crystal, case, functional, remark, defect-induced initial-state C 1s core-level shift for one atom 1.6 Å from the defect center [eV], "initial-state ΔBE(C 1s) due to the defect (avg. of 3 atoms, 1.7 Å from defect center) [eV]", defect-induced initial-state Si 2p core-level shift for one atom 2.8 Å from the defect center [eV], "defect-induced ΔEB(Si 2p) (initial state, averaged over 8 atoms 3.0 Å from the defect center, lower of 2 distinct values there) [eV]", defect-induced Si 2p XPS binding energy shift in the initial-state approximation for the one atom of the higher-valued of 2 types located 3.0 Å from the center of the defect [eV], "initial-state ΔBE(Si 2p) due to the defect (avg. of 2 atoms, 3.1 Å from defect center) [eV]"
4H-SiC with SiO₂ films on its polar faces, "C on Si's site (charge 0; 5.8 Å into the 4H-SiC from the interface at the Si face (0001) of 4H-SiC; nearest its centre are C at 0.0 Å, C at 1.6 Å and C at 1.7 Å) in a stack", PBEsol on HSE06 geometries, atoms' shifts narrowly missed their lab check; one small model of the interface, 0.71, 0.74, -0.04, 0.01, 0.05, 0.07